Simulation summary

Task: estimate the CCSD(T)//ωB97X-D3(BJ) result for the gas-phase dissociative ionization e⁻ + AlMe2(NMe3) → AlMe2⁺ + NMe3 + 2 e⁻ (remark: not checked against measurements).
Answer: 0 K thermochemical threshold energy 7.26 eV

Task: estimate the LAK with a full core hole on r2SCAN geometries result for an O atom (neighbours Zn at 1.90 Å (which has 4 O), Zn at 1.93 Å (4 O), In at 2.08 Å (4 O)) in low-density a-InGaZnO4 model with ρ = 4.75 g·cm⁻³ (quenched structure 3, no defects, broadening of 1 eV, energy axis shifted so the ZnO peak matches experiment) (remark: not checked against measurements; a learned potential made the glass).
Answer: O K-edge XANES peak height (absolute cross section, peak 1 of 3) 0.92 Mb, O K-edge XAS peak cross-section (peak 2 of 3) 0.40 Mb and σ_peak (O K-edge XAS, peak 3 of 3) 0.52 Mb

Q: What does ωB97M-V//ωB97X-D3(BJ) give for the gas-phase dissociation Ir(acac)⁺ → Ir + acac⁺ (rearranged) (acac: acetylacetonato) (remark: not checked against measurements; includes a large, rough spin-orbit shift)?
A: The ΔE_diss(0 K) is 4.64 eV.

Task: estimate the transition-state theory on optB88-vdW//r2SCAN+rVV10 result for the reaction Ru(PhEt)(Et-chd) → Ru(PhEt)* + Et-chd (Ru(PhEt)(Et-chd) = (1-ethyl-1,4-cyclohexadiene)(ethylbenzene)ruthenium) at a full inhibitor layer of acetic acid (bound by AcOH + OH* → C2H3O2* + H2O; 3.4 per nm²) on amorphous SiO2 with 4.1 OH/nm² (cell footprint 1.45 nm², gas pressure set to 10 Pa) (remark: not checked against measurements; from a constrained structure, not a true saddle; one patch of a glass that a learned potential made; the constraint may raise the top; the slab has a lower form; the true top may be higher; with estimated vibrations).
Answer: lg(k/s⁻¹) for the reaction starting from the adsorbed state, 250 °C -15.5

Task: estimate the rev-vdW-DF2 result for TiF4* + AlI2* → AlFI2* + TiF3* on Al3Ti(110) (Al termination) (remark: this method missed its lab check).
Answer: E_act vs. separately adsorbed reactants 0.66 eV

Task: estimate the r²SCAN result for interstitial Cu in Si2ON2 (Cmc21) (remark: the spin is unsure; a lower state may be missing).
Answer: unpaired-spin count for q = +2 1, unpaired-spin count for q = +1 0.0, unpaired-spin count for q = -1 0.0 and local magnetic moment on the Cu atom in charge state +2, within its PAW sphere 0.45 Bohr magnetons

Q: What does transition-state theory on HSE06-D3(BJ)//r2SCAN+rVV10 give for the reaction O-H* + Hf(NEtMe)4 → O-Hf(NEtMe)3* + HNEtMe (first ligand exchange) on hydroxylated hexagonal La2O3(0001) surface with 10.0 OH/nm² (cell cross-section 1.20 nm² parallel to the surface) (remark: r2SCAN+rVV10 missed its lab check on barriers; crowded by its periodic images)?
A: The log10 of the surface reaction rate constant in s⁻¹, starting from the adsorbed state, at 100 °C is 10.5, the log10 of the surface reaction rate constant in s⁻¹, starting from the adsorbed state, at 200 °C is 11.0, the log10 of the surface reaction rate constant in s⁻¹, starting from the adsorbed state, at 300 °C is 11.3 and the log10 of the surface reaction rate constant in s⁻¹, starting from the adsorbed state, at 400 °C is 11.5.

Task: estimate the r²SCAN result for a Zn atom (bonded to 4 O; 3.03 Å from the defect) (the higher in coupling of 2 such) at an O vacancy holding two H (charge 0; as two H on metals; the missing O was bonded to 2 Ga and 1 Zn; nearest metals Ga at 1.7 Å, Zn at 1.9 Å, Ga at 2.9 Å, Zn at 3.4 Å and Zn at 3.6 Å) in amorphous Ga-Zn mixed oxide with a molar Ga-to-Zn ratio of 1:5 (remark: such values missed their lab check; a learned potential made the glass; includes a lasting rearrangement of the glass).
Answer: zinc-67 quadrupolar coupling C_Q -17.4 MHz and EFG asymmetry parameter η 0.63

Task: estimate the r2SCAN molecular dynamics result for one impact of a neutral 14.3 eV Xe atom on bare Pt(111) (incident at 45° from the normal, on a line that passes 1.37 Å from Pt at the top and 0.74 Å from Pt at the top, slab at 0 K, depths below the host's highest atom, negative above it) (remark: one trajectory, not a mean).
Answer: potential energy gained by the system at time 337.4 fs 1.89 eV

Task: estimate the transition-state theory on r2SCAN+rVV10 result for tricarbonyl(trimethylenemethane)ruthenium adsorbed on a full inhibitor layer of (dimethylamino)trimethylsilane (bound by SiMe3(NMe2) → SiC3H9* + C2H6N*; 1.3 per nm²), less one molecule per cell, on bare C54-TiSi2(001) (1.57 nm² cell, gas at 10 Pa) (remark: not checked against measurements; the adsorbed molecule has taken so much charge that it has all but reacted; the slab has a lower form; with estimated vibrations).
Answer: log10 of the fractional coverage of physisorbed or chemisorbed intact molecules in equilibrium with the gas at 250 °C, not counting reactions 0.0

Q: What does RPBE//rev-vdW-DF2 give for the reaction ScI* → Sc* + I* on Al/Sc-terminated Al3Sc(111) precovered with 13.8 Al per nm² (1.16 nm² of surface per periodic cell) (remark: the saddle has no imaginary mode on a rigid slab)?
A: The reaction barrier measured from the adsorbed reactant is 1.23 eV and the activation energy of the reverse reaction from the separately adsorbed products is 0.01 eV.

Task: estimate the RPBE//rev-vdW-DF2 result for the reaction Mo(CH2CHCH2)Cp(CO)2* → Mo(CH2CHCH)Cp(CO)2* + H* on Mo(110) precovered with 1.7 (Cp) per nm² (1.75 nm² cell) (remark: an adsorbed state may be short-lived; no saddle, as the path falls straight to the products).
Answer: maximum energy along the proposed reaction path, relative to the adsorbed reactant 0.00 eV

Task: estimate the one-shot HSE06 on r2SCAN+rVV10 orbitals and geometries result for a free-standing (100) film of 12 cation layers cut from tetragonal (P42/nmc) HfO2 (indexed on a 3.6 × 3.6 × 5.2 Å cell, bare) (remark: this method missed its lab check; it may have no barrier to the lower form; only metastable; the k-mesh can miss a band edge).
Answer: IE from the bulk valence band edge (higher-E_vac face) 7.87 eV and bulk-referenced IP of the surface with the lower vacuum energy 6.91 eV

Q: What does binary-encounter-Bethe (BEB) theory on Hartree-Fock orbitals with an ωB97M-V threshold give for gaseous ZnH(tBu) (name: (tert-butyl)hydridozinc) (remark: not checked against measurements)?
A: The Maxwellian-averaged ionization rate coefficient at an electron temperature of 2 eV is 4.1e-16 m³/s, the Maxwellian-averaged ionization rate coefficient at an electron temperature of 3 eV is 3e-15 m³/s, the Maxwellian-averaged ionization rate coefficient at an electron temperature of 5 eV is 1.9e-14 m³/s and the Maxwellian-averaged ionization rate coefficient at an electron temperature of 10 eV is 9.7e-14 m³/s.

Q: What does LC-ωPBE-D3(BJ)/SMD//B3LYP-D4 give for hydrolytic cleavage of the silicon–oxygen bond of the SiO2 model compound Si(OSiH3)2Cl-OSiH3 facilitated by aqueous H3PO4 (with 3 extra explicit water molecules and 1 M etchant, via an associative route) (remark: this method missed its lab check)?
A: The Δ‡G at 25 °C (greatest increase from the reactants or any preceding local minimum) is 76.4 kJ/mol and the log10 of the Eyring rate constant per bond (s⁻¹) at 25 °C and 1 M etchant is -0.6.

Q: What does LAK on r2SCAN geometries give for an O atom (bonded to 3 Ga; 3.53 Å from the defect) at interstitial H (charge -1; as a hydroxyl; nearest metals Zn at 2.4 Å, Ga at 2.4 Å, Ga at 2.9 Å, Ga at 3.1 Å and Ga at 3.6 Å) in amorphous Ga-Zn mixed oxide with a molar Ga-to-Zn ratio of 5:1 (remark: such values missed their lab check; a learned potential made the glass; metals trap two of the electrons, and in HSE06 such forms are almost never as stable as charge +1; includes a lasting rearrangement of the glass)?
A: The ¹⁷O C_Q is 5.16 MHz.